Computed values

Q: What does r²SCAN shifted to the HSE06 gap give for Li3Tb2YSe6 (C2/m) (remark: 4f levels left out)?
A: The computed onset above band gap is 1.14 eV, the onset of direct absorption at 10 per μm is 3.53 eV, the direct absorption at 589 nm is 0.00 per μm and the efficiency of an ideal solar cell 0.5 μm thick by direct absorption is 0.9 %.

Q: What does r²SCAN+rVV10 shifted to the HSE06 gap give for orthorhombic Sr4SbBr5 (Immm, #71)?
A: The computed onset above band gap is 0.02 eV, the onset of direct absorption at 10 per μm is 3.33 eV, the direct absorption at 589 nm is 1.2 per μm and the efficiency of an ideal solar cell 0.5 μm thick by direct absorption is 20.2 %.

Q: What does r²SCAN+U shifted to the HSE06 gap give for monoclinic MgMn2V4O12 (C2, #5)?
A: The computed onset above band gap is 0.00 eV, the onset of direct absorption at 10 per μm is 2.71 eV, the direct absorption at 589 nm is 0.00 per μm and the efficiency of an ideal solar cell 0.5 μm thick by direct absorption is 16.4 %.

Task: estimate the r²SCAN shifted to the HSE06 gap result for monoclinic KNa3RuO5 (C2/m, #12).
Answer: computed onset above band gap 0.04 eV, onset of direct absorption at 10 per μm 2.78 eV, direct absorption at 589 nm 0.00 per μm and efficiency of an ideal solar cell 0.5 μm thick by direct absorption 8.5 %

Q: What does r²SCAN+rVV10 shifted to the HSE06 gap give for BaCd2Sb2 (P-3m1)?
A: The computed onset above band gap is 0.16 eV, the onset of direct absorption at 10 per μm is 1.77 eV, the direct absorption at 589 nm is 18 per μm and the efficiency of an ideal solar cell 0.5 μm thick by direct absorption is 14.1 %.

Q: What does r²SCAN shifted to the HSE06 gap give for MgP2 (P21/c)?
A: The computed onset above band gap is 0.13 eV, the onset of direct absorption at 10 per μm is 3.17 eV, the direct absorption at 589 nm is 2.1 per μm and the efficiency of an ideal solar cell 0.5 μm thick by direct absorption is 26.2 %.

Task: estimate the r²SCAN shifted to the HSE06 gap result for monoclinic Li3SrP2 (C2/m, #12).
Answer: computed onset above band gap 0.91 eV, onset of direct absorption at 10 per μm 2.80 eV, direct absorption at 589 nm 5.0 per μm and efficiency of an ideal solar cell 0.5 μm thick by direct absorption 12.2 %

Q: What does r²SCAN+U+rVV10 shifted to the HSE06 gap give for triclinic NiBrCl2 (P-1, #2)?
A: The computed onset above band gap is 0.01 eV, the onset of direct absorption at 10 per μm is 3.85 eV, the direct absorption at 589 nm is 0.00 per μm and the efficiency of an ideal solar cell 0.5 μm thick by direct absorption is 13.6 %.

Task: estimate the r²SCAN+rVV10 shifted to the HSE06 gap result for rhombohedral Ba2TeS (R3m, #160).
Answer: computed onset above band gap 0.30 eV, onset of direct absorption at 10 per μm 3.14 eV, direct absorption at 589 nm 0.00 per μm and efficiency of an ideal solar cell 0.5 μm thick by direct absorption 7.2 %

Q: What does r²SCAN+rVV10 shifted to the HSE06 gap give for monoclinic YICl (C2/m, #12)?
A: The computed onset above band gap is 0.32 eV, the onset of direct absorption at 10 per μm is 1.43 eV, the direct absorption at 589 nm is 18 per μm and the efficiency of an ideal solar cell 0.5 μm thick by direct absorption is 24.8 %.

Q: What does r²SCAN+rVV10 shifted to the HSE06 gap give for BaEr2Se4 (Pnma) (remark: 4f levels left out)?
A: The computed onset above band gap is 0.84 eV, the onset of direct absorption at 10 per μm is 3.57 eV, the direct absorption at 589 nm is 0.00 per μm and the efficiency of an ideal solar cell 0.5 μm thick by direct absorption is 5.7 %.

Q: What does r²SCAN+rVV10 shifted to the HSE06 gap give for orthorhombic KPu2Br5 (Immm, #71)?
A: The computed onset above band gap is 0.02 eV, the onset of direct absorption at 10 per μm is 0.83 eV, the direct absorption at 589 nm is 3.1 per μm and the efficiency of an ideal solar cell 0.5 μm thick by direct absorption is 24.5 %.

Task: estimate the r²SCAN shifted to the HSE06 gap with spin–orbit coupling result for Pb2TeBr2 (P-3m1).
Answer: computed onset above band gap 0.02 eV, onset of direct absorption at 10 per μm 2.23 eV, direct absorption at 589 nm 8.8 per μm and efficiency of an ideal solar cell 0.5 μm thick by direct absorption 31.5 %

Q: What does r²SCAN shifted to the HSE06 gap give for monoclinic Ce2PuTaN6 (P21/c, #14)?
A: The computed onset above band gap is 0.18 eV, the onset of direct absorption at 10 per μm is 1.85 eV, the direct absorption at 589 nm is 24 per μm and the efficiency of an ideal solar cell 0.5 μm thick by direct absorption is 24.4 %.

Task: estimate the r²SCAN shifted to the HSE06 gap result for Dy2CF2 (P-3m1) (remark: 4f levels left out).
Answer: computed onset above band gap 0.18 eV, onset of direct absorption at 10 per μm 2.19 eV, direct absorption at 589 nm 6.5 per μm and efficiency of an ideal solar cell 0.5 μm thick by direct absorption 19.4 %

Task: estimate the r²SCAN+rVV10 shifted to the HSE06 gap result for Tl4Tb3YS8 (R-3m) (remark: 4f levels left out).
Answer: computed onset above band gap 1.15 eV, onset of direct absorption at 10 per μm 3.74 eV, direct absorption at 589 nm 0.00 per μm and efficiency of an ideal solar cell 0.5 μm thick by direct absorption 1.6 %